First-principles data

Cu2SnS3 (space group Cc) by r2SCAN → density 4.74 g/cm³, energy above competing phases 19 meV/atom, cohesive energy 3.74 eV/atom, states at Fermi level 0.01 per eV per atom; vs experimental value: density 4.708 g/cm³ (monoclinic, X-ray density)
Sr15HgW8O40 (space group P1, No. 1) by r2SCAN → density 6.78 g/cm³, energy above competing phases 28 meV/atom, cohesive energy 6.06 eV/atom
Li4MgGe2TeSe6 (space group Cc, No. 9) by r2SCAN → density 3.79 g/cm³, energy above competing phases 9 meV/atom, cohesive energy 3.33 eV/atom
La47Ni15ZnC (space group Cm, No. 8) by r2SCAN → density 6.46 g/cm³, energy above competing phases 20 meV/atom, cohesive energy 4.28 eV/atom, states at Fermi level 0.99 per eV per atom
CuMnO2 (space group C2/m) by r2SCAN+U → density 5.40 g/cm³, energy above competing phases -17 meV/atom; vs experimental value: density 5.46 g/cm³ (crednerite, calculated from X-ray cell)
Ti8SnSi15O48 (space group P1) by r2SCANh → density 3.32 g/cm³, energy above competing phases 49 meV/atom
Bi4Ti3O12 (space group I-43d) by r2SCAN → density 6.19 g/cm³, energy above competing phases 34 meV/atom, cohesive energy 5.27 eV/atom; vs experimental value: Bi4Ti3O12 (phase not stated): density 8.04 g/cm³
K24Mo11O45 (space group Pm, No. 6) by r2SCAN → density 2.97 g/cm³, energy above competing phases 25 meV/atom, cohesive energy 4.85 eV/atom
V2W (space group P-3m1, No. 164) by r2SCAN → density 11.18 g/cm³, energy above competing phases 0 meV/atom, cohesive energy 5.83 eV/atom, states at Fermi level 1.12 per eV per atom
Zr3WRe5 (space group Cmcm) by r2SCAN → density 14.60 g/cm³, energy above competing phases -1 meV/atom, cohesive energy 7.34 eV/atom, states at Fermi level 0.87 per eV per atom
Fe2Co5Si (space group Pbam, No. 55) by r2SCAN → density 8.23 g/cm³, energy above competing phases 92 meV/atom, cohesive energy 4.86 eV/atom, states at Fermi level 0.53 per eV per atom
CsRbLa2Th2Ti2O12 (space group Pmma, No. 51) by r2SCAN → density 6.61 g/cm³, energy above competing phases 39 meV/atom, cohesive energy 6.71 eV/atom
K2CuHgInS4 (space group C2/c, No. 15) by r2SCAN → density 4.23 g/cm³, energy above competing phases 46 meV/atom, cohesive energy 3.09 eV/atom
LuZrCo2Si2 (space group P21/m, No. 11) by r2SCAN → density 7.96 g/cm³, energy above competing phases -5 meV/atom, cohesive energy 5.57 eV/atom, states at Fermi level 0.23 per eV per atom
KHf3N4 (space group P63/mmc) by r2SCAN+rVV10 → density 9.90 g/cm³, energy above competing phases 66 meV/atom, cohesive energy 6.72 eV/atom, states at Fermi level 0.13 per eV per atom
K3AuO2 (space group R-3c) by r2SCAN → density 4.38 g/cm³, cohesive energy 3.07 eV/atom